Calculated properties

## zincblende GaAs (F$\bar{4}$3m), substitutional sodium impurity at the gallium site (NaGa), charge -1, spin 1/2, about C3v symmetry, nucleus: As with 3 Ga at 2.40 to 2.41 Å and 1 Na at 2.65 Å, 4.55 Å from the atom with the most spin, mean of 3 alike
PBEsol on HSE06 geometries results
remark: the isotropic part lacks core polarization; in a test radical the isotropic part was over 25% off the all-electron value
isotropic ⁷⁵As hyperfine coupling a: 5.32 MHz
axial ⁷⁵As hyperfine coupling b (A∥ = a + 2b): 7.42 MHz